First-principles data

| formula | method | remark | result |
|---|---|---|---|
| Ca$_{3}$Co on a-SiO$_{2}$ | r2SCAN with HSE06 band edges | a learned potential made the glass; doubtful | hole Schottky barrier 6.23 eV |
| film of W$_{5}$Si$_{3}$(101) on CuBS$_{2}$(101) | r2SCAN+rVV10 | - | closest atomic contact across the interface 2.33 Å; interfacial dipole energy 0.0903 eV |